With rev-vdW-DF2, we obtain for KScSe2 (R-3m, #166) an atomic volume of 25.7 Å³ per atom.
With MACE-MPA-0 (machine-learned potential), we obtain for Sr2RuAlO6 (Fm-3m, #225) ((001) in-plane biaxial strain of +1.5%) (remark: not the ground state) a total energy per atom referenced to zero strain of 4.107 meV atom⁻¹ and a ⟨σ∥⟩ (tension positive) of 3.617 GPa.